Calculated properties

r2SCAN meta-GGA gives the 180° DW on (100) in o-ZrO2 (Pca21) (no reversal of the tetragonal pattern, polar layers displaced by half a cell, a strained -1.5% and b strained 0% in the plane normal to the polar axis) (remark: not checked against measurements) a domain wall energy of 350.9 mJ/m² and a change of P across the DW, with O remaining inside its cation tetrahedron of 108.4 μC cm⁻².

r2SCAN+rVV10 gives the 180° DW on (010) in o-HfO2 (Pca21) (wall model: tetragonal pattern reversed, polar layers in register (local Pbca symmetry), ε_biaxial = -3% across the polar axis) (remark: not checked against measurements) a domain wall energy of -100.6 mJ/m², a coherent wall-motion barrier per step with O passing through the cation plane of 195.5 mJ/m², a polarization change across the domain wall, with oxygen crossing the cation plane of 132.6 μC cm⁻² and a lattice expansion perpendicular to the wall plane of -4 pm.